Simulation summary

Task: estimate the r²SCAN result for the (001) surface of PtGeTe (space group P213) (15.6 Å film) (remark: doubtful: the gap is so narrow that the bands may be crossed or inverted).
Answer: calculated band gap 0.04 eV

Q: What does PET-OMat-S (machine-learned potential) give for the (010) surface of AgCdInS3 (space group Cm) (6.1 Å film)?
A: The surface energy is 0.36 J/m2.

Task: estimate the r²SCAN result for O substituting for N (next to 4 Hf, 1 Mo and 1 Ti) in Hf2TiMoN2 (space group Amm2) (1 in 8).
Answer: density of states within about 0.4 eV of the Fermi level 0.527 states/eV per atom

Q: What does GGA-PBEsol give for a (110) slab of Ru3PtGeSi3 (about 11 Å thick, with Pb for the outermost Si)?
A: The mean distance to the nearest neighbour is 2.469 Å, the height between the outermost atoms is 10.97 Å and the distance from a replaced site to the nearest atom of the rest of the film is 2.706 Å.

Q: What does r²SCAN give for a neutral Mg vacancy (site 2 of 3) in monoclinic Mg3Cd2HgS6 (space group Cm) (36-atom cell)?
A: The mean outward shift of the defect site's first shell of neighbours is -0.005 Å and the largest shift of a host atom is 0.159 Å.

Q: What does r²SCAN give for the orthorhombic LaSc2Ga4(100) surface (space group Immm) (6.1 Å film)?
A: The work function is 3.52 eV.

Q: What does r2SCAN+SOC give for monoclinic AgGaSTe (space group Cc) (remark: doubtful: it includes the strain energy of another functional's geometry)?
A: The energy of formation is -0.46 eV/atom.

Task: estimate the DSH result for Ge substituting for O (site 1 of 3) in Ta2O5 (space group Pmmn) (2.5% Ge).
Answer: calculated gap between filled and empty levels 1.855 eV